Simulation summary

Within VASP (HSE06 single points, Freysoldt), HfO2 with a four-coordinated vacancy next to titanium under Δμ(O) = −4 eV conditions is found to have a relaxation energy of the first electron of 1.20 eV and an optical depth of the first electron of 3.54 eV.

Hf3P2 (100) [Pnma] was studied in r2SCAN, where its surface energy equals 1.8 J/m2.